With r2SCAN+rVV10, we obtain for monoclinic Nb2OTe2 [P2/m] a largest atomic moment of 0.03 μB, a magnetisation of 0.01 T and a size of the spin polarisation at Fermi level of 3 %.

With r²SCAN, we obtain for monoclinic FeScGaAlN4 [P21] a largest atomic moment of 3.50 μB, a magnetisation of 0.00 T and a lead of parallel spins over the best other order of -215 meV per magnetic atom.

Calculations on monoclinic CuFeHf2O6 [P21/c] with r2SCAN+U yield a largest atomic moment of 3.68 μB, a magnetisation of 0.00 T and a lead of parallel spins over the best other order of -92 meV per magnetic atom.

With r²SCAN, we obtain for cubic MoSi [Pm-3m] (remark: the magnetic order is undecided) a largest atomic moment of 0.14 μB, a magnetisation of 0.08 T, a size of the spin polarisation at Fermi level of 2 % and a lead of parallel spins over the best other order of 1 meV per magnetic atom.

Calculations on rhombohedral ScNb3Fe8 [R3m] with r²SCAN yield a largest atomic moment of 2.56 μB, a magnetisation of 1.13 T, a size of the spin polarisation at Fermi level of 28 % and a lead of parallel spins over the best other order of 11 meV per magnetic atom.

Calculations on monoclinic Ti3CrC [P21/m] with r²SCAN yield a largest atomic moment of 2.63 μB, a magnetisation of 0.00 T and a size of the spin polarisation at Fermi level of 0.00 %.

With r2SCAN+U, we obtain for triclinic CoFeF6 [P-1] a largest atomic moment of 4.08 μB, a magnetisation of 0.03 T and a lead of parallel spins over the best other order of -112 meV per magnetic atom.

Calculations on hexagonal TlFeO(CO3) [P63/m] with r2SCAN+U yield a largest atomic moment of 3.80 μB, a magnetisation of 0.00 T and a lead of parallel spins over the best other order of -115 meV per magnetic atom.

Calculations on monoclinic copper(II) oxide (CuO) [C2/c] with HSE06 yield a largest atomic moment of 0.72 μB, a magnetisation of 0.00 T and a lead of parallel spins over the best other order of -43 meV per magnetic atom. Experimentally, CuO (phase not stated) has an ordered moment of 0.68 μB (for Cu, very low temperature).

Calculations on triclinic Ag2HfIrO5 [P1] with r²SCAN (remark: the magnetic order is undecided) yield a largest atomic moment of 0.67 μB, a magnetisation of 0.04 T and a size of the spin polarisation at Fermi level of 10 %.

Calculations on BiCuNi2O6 [Cmmm] with HSE06+D3 yield a largest atomic moment of 1.68 μB, a magnetisation of 0.00 T and a lead of parallel spins over the best other order of -18 meV per magnetic atom.

With r2SCAN+rVV10, we obtain for triclinic NiFe2V4B7N7Br6Cl8 [P1] (remark: the magnetic order is undecided) a largest atomic moment of 3.56 μB and a magnetisation of 0.00 T.